DFT results

* amorphous Al2O3 with 7.2 OH per nm², reaction PhPO3H2 → C6H6O3P* + H* (by O-H scission; PhPO3H2 = phenylphosphonic acid), 1.11 nm² cell: HSE06-D3(BJ)//r²SCAN+rVV10 (remark: not checked against measurements; one patch of a glass that a learned potential made; other bonds change too; the slab has a lower form) reaction energy before product desorption, relative to the separated reactants, with the surface annealed -2.58 eV
* OH-terminated α-cristobalite SiO2(101) bearing 4.9 single Si–OH groups per square nanometer, C atom (in C12H15HfS; bonded to 3 H and C; one of 2 alike) of the adsorbed product of the step O-Hf(MeCp)2(OMe)* + H2S → O-Hf(MeCp)2(SH)* + MeOH (earlier: Hf(MeCp)2Me(OMe) binds at O-H and loses Me as CH4), coverage 0.61 per nm²: HSE06 ΔSCF on r²SCAN+rVV10 geometries (remark: not checked against measurements; the product may have lower forms) core-level C 1s binding-energy shift (relative to C bonded to 3 H and C in gaseous Hf(MeCp)2Me(OMe)) -0.12 eV
* hydrogen-covered InP(001)-(2×2) surface, reaction P2(g) → P2* (adsorption of a growth species), one H on each dimer, 1.39 nm² cell: RPBE//r²SCAN+rVV10 (remark: not checked against measurements) adsorption energy (negative if bound) -0.15 eV
* Au on Se's site in free-standing monolayer 1T-PtSe2: dielectric-dependent range-separated hybrid r²SCAN (remark: such values missed their lab check) (0/+1) charge transition level above the VBM 1.30 eV, (0/+1) charge transition level below the CBM 1.17 eV, absolute (+1/0) transition level (vacuum level = 0) -5.14 eV, (−1/0) charge transition level above the VBM 2.03 eV, (−1/0) charge transition level below the CBM 0.44 eV, absolute (0/-1) transition level (vacuum level = 0) -4.41 eV
* gaseous CF3OCHF2⁺, doublet, cation of: difluoromethyl trifluoromethyl ether: ωB97X-D3(BJ) (remark: the ion is at best metastable) zero-point energy EZP 1.044 eV
* reaction Mo(N(CH3)2)* → Mo* + N(CH3)2* on Si-terminated hexagonal MoSi2(10-11): rev-vdW-DF2 (remark: the saddle has no imaginary mode on a rigid slab) stretched Mo-N bond length in the TS geometry (bond breaking) 3.19 Å, q_ads(TS), net Bader charge -0.58 e, ZPE difference between transition state and initial state 0.01 eV
* SiO2 on Si0.75Ge0.25(001) strained to Si, Si dangling bond (backed by two Si and one Ge, a centre of the Pb family) near the interface, 0.9 Å into the Si0.75Ge0.25 from interface 1, total charge 0, reaction: Si-H + H2O → Si-OH + H2: r²SCAN+rVV10 (remark: one path at one site in one model; an end point may not be fully relaxed; not checked against measurements) energy of the transition state with respect to a lone neutral passivated site and a free H2O molecule 1.17 eV, final-state energy minus the summed energies of the separate neutral passivated site and gas-phase H2O molecule -0.63 eV
* amorphous InGaZnO_x (In/Ga/Zn molar ratio 1/2/1), O atom (bonded to 2 In and 2 Ga; 2.62 Å from the defect) at interstitial H (charge -1; as H on metal; nearest metals Zn at 1.6 Å, In at 1.9 Å, Ga at 2.8 Å, In at 2.9 Å and In at 2.9 Å): HSE06 on r²SCAN geometries (remark: such values missed their lab check; a learned potential made the glass; usually not the lowest form at this charge; the sign means little, as η is near 1) NQCC C_Q for ¹⁷O -2.83 MHz
* bare Mo(110), surface Mo atom (bonded to 10 Mo, and to O and Mo of the adsorbate; level with the adsorbate-free surface's top heavy atom; one of 2 alike) beside reacted MoO2Cl2 (split into ClMo (on Mo), 2 × O (on Mo) and Cl (on Mo)), coverage 0.89 per nm²: PBEsol ΔSCF on r²SCAN+rVV10 geometries (remark: its lab check passed, but had no case like this; other products may be lower) Mo 3d5/2 binding energy (referenced to the Fermi level, calibrated to one measured line) 227.64 eV, binding energy offset of the molybdenum 3d5/2 photoemission peak from the substrate's own peak -0.26 eV
* MoO(NH3)Cl4* → MoO(NH3)Cl3* + Cl* on the Mo/N-terminated β-Mo2N(001) surface: r²SCAN+rVV10//rev-vdW-DF2 (remark: this method puts whole depositions too far uphill) energy of reaction with all species adsorbed separately -2.50 eV
* reduced-density amorphous InGaZnO4 (ρ = 4.75 g cm⁻³), Zn atom (bonded to 4 O at 1.86 to 2.08 Å), defect-free, quenched sample 6: r2SCAN (remark: such values missed their lab check; a learned potential made the glass) ⁶⁷Zn NMR quadrupolar coupling parameter C_Q -23.8 MHz, quadrupole asymmetry parameter η 0.47
* amorphous In-Ga-Zn oxide (In:Ga:Zn = 2:1:1), O atom (bonded to 3 In at 2.09 to 2.22 Å), defect-free, quenched sample 5: r2SCAN (remark: such values missed their lab check; a learned potential made the glass) NQCC C_Q for ¹⁷O 3.79 MHz, quadrupole asymmetry parameter η 0.60
* non-crystalline Ga2O3, Ga atom (bonded to 4 O; to 5 O without the defect; 2.25 Å from the defect) at an O vacancy (charge +2; the missing O was bonded to 3 Ga; nearest metals Ga at 2.2 Å, Ga at 2.4 Å, Ga at 2.7 Å, Ga at 3.4 Å and Ga at 3.5 Å): r2SCAN (remark: not checked against measurements; a learned potential made the glass; without the cell's charged background, about 0.2 eV higher per unit of positive charge; with the core hole its sign may differ) ΔEB(Ga 1s, initial state) with respect to the pristine-film Ga average 0.10 eV, Ga 1s binding energy shift without final-state effects, relative to the same atom in the absence of the defect 0.21 eV
* gas-phase protolysis Ta((CH3)3CN)(N(CH3)2)3 + HCl → Ta((CH3)3CN)(N(CH3)2)2Cl + HN(CH3)2: ωB97M-V//ωB97X-D3(BJ) (remark: this method missed its lab check on transition metals' reaction enthalpies) ΔH_rxn at 298 K -91.1 kJ mol⁻¹, ΔG_rxn (100 °C, 1 bar) -103.5 kJ mol⁻¹, ΔG_rxn (200 °C, 1 bar) -106.9 kJ mol⁻¹, ΔG_rxn (300 °C, 1 bar) -110.1 kJ mol⁻¹, ΔG_rxn (400 °C, 1 bar) -113.1 kJ mol⁻¹
* gaseous InCl(NH2)2, name: diamidochloroindium: ωB97M-V without VV10//ωB97X-D3(BJ) (remark: not checked against measurements) isotropic static electronic polarizability 10.1 Å^3
* the Si vacancy on Si/Ti-terminated C49 TiSi2(001), ideal cut: r2SCAN (remark: not checked against measurements; this ideal face wouldn't be stable in equilibrium) harmonic TST attempt frequency for the hop across [100] 39 THz, magnitude of the imaginary frequency at the saddle point, across [100] 3.7 THz
* orthorhombic NiSi (Pnma, orthorhombic), freestanding [001]-oriented nanowire, 0.74 nm in diameter,, 20 atoms per repeat, as Ni10Si10, 300 K, current along the wire: RPBE on rescaled r²SCAN geometries (remark: not checked against measurements; partly reconstructed from the ideal cut; very sensitive to the Fermi level) Sharvin conductance 3.19 G₀, area-normalized ballistic conductance 0.562 ×10¹⁵ S/m², Sharvin conductance per unit area relative to the bulk value 1.15, conductivity relative to bulk at the same constant relaxation time 0.540
* decomposition of adsorbed cyclo[CH2CH2CHCHCH] to adsorbed cyclopentadiene and adsorbed H on Ru(10-11): rev-vdW-DF2 (remark: not checked against measurements) energy of reaction with all species adsorbed separately -0.63 eV
* gaseous SiMe2(NMe2), name: (dimethylamido)dimethylsilicon: B2GP-PLYP-D3(BJ)//ωB97X-D3(BJ) (remark: not checked against measurements) IP_vert 6.36 eV, AIE 5.37 eV, EA_v 0.12 eV, adiabatic electron affinity Eea 0.74 eV, first VDE of the corresponding monoanion 1.52 eV
* Cu (Fm-3m), cleavage through a sheet of Pd on Cu sites in the (111) plane, 4.52 Pd per nm² or 1 per 4 primitive cells of the plane, neutral cell, cut between atomic planes 2.06 Å apart: r2SCAN (remark: not checked against measurements) change in unrelaxed cleavage energy per Pd atom with respect to the pristine crystal -0.13 eV, theoretical cohesive strength for rigid-block separation 21.7 GPa, change in peak cohesive stress (σ_max − σ_max,pure)/σ_max,pure -2.5 %
* Ru2Al3 (I4/mmm), interstitial O, under 1 bar of O2, if no compound forms: RPBE on rescaled r²SCAN geometries (remark: not checked against measurements; beyond the dilute limit, so only a formal value) base-10 logarithm of the solid solubility of oxygen at 100 °C in atoms per matrix atom 5.3, base-10 logarithm of the solid solubility of oxygen at 400 °C in atoms per matrix atom 0.9, base-10 logarithm of the solid solubility of oxygen at 800 °C in atoms per matrix atom -1.1
* gaseous NbOF⁺, doublet, cation of: fluorooxoniobium: ωB97X-D3(BJ) Nb–O interatomic distance 1.642 Å, Nb–F interatomic distance 1.848 Å, ∠F–Nb–O 115 degrees
* Si dangling bond backed by two C and one N near the nitrided SiO2/4H-SiC(11-20) interface, 0.6 Å into the 4H-SiC from interface 2, total charge -1, reaction: Si-H + H in a bond of the channel → bare Si + H2: HISS + transition-state theory with a kT/h prefactor (remark: one path at one site in one model; the bonds that change differ from those named; the same calculation in HSE06 missed its lab check) log10(kf/s⁻¹) with zero-point energy correction at 125 °C -8.2, log10(kf/s⁻¹) with zero-point energy correction at 400 °C 0.7, log10 of the ZPE-corrected reverse rate constant in s⁻¹ at 125 °C 4.9, log10 of the ZPE-corrected reverse rate constant in s⁻¹ at 400 °C 8.4
* gas-phase dissociative ionization e⁻ + SnMe3(NCO) → SnMe3 + NCO⁺ + 2 e⁻: B2GP-PLYP-D3(BJ)//ωB97X-D3(BJ) (remark: not checked against measurements) thermodynamic threshold (T = 0 K) 16.04 eV